Calculated properties

crystal  case  theory  remark  qB(reacting Ta, TS) from Bader charge analysis [e]  qB(reacting C, TS) from Bader charge analysis [e]  qB(reacting H, TS) from Bader charge analysis [e]
bare cubic TaN(100), distorted  reaction hexyne → C6H9* + H* (by C-H scission, on the surface's metal atoms; hexyne = 3-hexyne), 1.54 nm² surface unit cell  r²SCAN+rVV10  a structure isn't fully relaxed; the ideal slab's distortion is peculiar to this cell  1.87  -0.27  -0.16